DFT results

We ran r2SCAN meta-GGA on Sr6RhPt (P-31c) and found that its r2SCAN electron-phonon resistivity at 300 K in the lowest-resistivity direction is 31.73 uOhm cm.
We ran r2SCAN meta-GGA on the (103) surface of AgZn2AlTe4 (I-4) and found that its specific surface energy is 0.39 J/m2.
We ran Boltzmann equation in PET-MAD, on a structure that the potential relaxed and DFT didn't on orthorhombic MgSiN2 (magnesium silicon nitride) (No. 33) (temperature: 300) and found that its coherence (tunnelling) conductivity normalised to total κL at 300 K (BTE, MLIP force constants) is 0.69 %, its Γ_4ph/Γ_total of heat-carrying modes (300 K, BTE, ML potential) is 2.2 %, its phonon MFP at 50% of cumulative κL at 300 K from the Boltzmann transport equation with an MLIP is 178.1 nm, its aa component of the lattice thermal conductivity tensor at 300 K (phonon Boltzmann equation, ML interatomic potential) is 46.40 W m-1 K-1, its lattice thermal conductivity κb at 300 K from BTE calculations with an ML potential is 49.54 W m-1 K-1 and its κph ∥ c (300 K, BTE, ML potential) is 49.48 W m-1 K-1.
When orthorhombic BaMg2S3 (No. 63) is calculated with r²SCAN+rVV10, the modulus of rigidity (G) is 29 GPa and the Young's modulus (Y) is 74 GPa.
We ran r²SCAN, for the best-conducting or the mean polarisation on orthorhombic ZrTi2O (No. 65) (remark: above a zero of ε1 at 0.63 eV that is too damped to count) and found that its lowest plasmon energy ħω_p (highest-conductivity or averaged polarization) is 8.37 eV.
When monoclinic ScTi2O5 (No. 15) is calculated with r2SCAN meta-GGA (remark: the magnetic order is undecided), the largest atomic magnetic moment is 0.34 μB, the magnetization is 0.13 T, the absolute DOS spin polarization at EF is 100 % and the energy of the lowest non-ferromagnetic order relative to the ferromagnetic state is 3 meV per magnetic atom.
We ran r2SCAN meta-GGA on orthorhombic Hf2Pd3P3 (No. 62) and found that its ω_max(Γ) without LO-TO splitting is 423 cm⁻¹, its wavenumber of the softest optical phonon is 32 cm⁻¹ and its root-mean-square vibrational frequency is 207.6 cm⁻¹.
When orthorhombic Mn2TiO4 (manganese orthotitanate) (No. 74) is calculated with r²SCAN+U, the modulus of rigidity (G) is 54 GPa and the Young's modulus (Y) is 146 GPa.
When orthorhombic Hf3AlO (010) (No. 63) is calculated with r2SCAN meta-GGA, the vacuum work function is 3.55 eV.
When rhombohedral Li4CuGa3 (No. 160) is calculated with r2SCAN meta-GGA, the volume per atom is 13.9 Å3/atom.
When monoclinic Lu2GeO5 (No. 15) is calculated with Boltzmann equation in r²SCAN, the Wigner coherence term as a fraction of the total lattice thermal conductivity at 300 K (r2SCAN, Boltzmann transport) is 16.12 %, the ratio of maximum to minimum directional lattice thermal conductivity at 300 K from the Boltzmann transport equation with the r2SCAN functional is 1.23, the lattice thermal conductivity along the least conductive direction at 300 K (r2SCAN) is 2.29 W m-1 K-1, the average phonon linewidth-to-frequency ratio at 300 K from the Boltzmann transport equation with r2SCAN is 2.32 % and the mean κ_lat at T = 300 K obtained by solving the phonon Boltzmann equation with r2SCAN force constants is 2.59 W m-1 K-1.
We ran r²SCAN+rVV10 on ZrGe2O6 (P-31m) and found that its mass density is 5.91 g/cc, its decomposition energy (negative if stable) is 40 meV per atom and its cohesive energy is 5.98 eV atom⁻¹.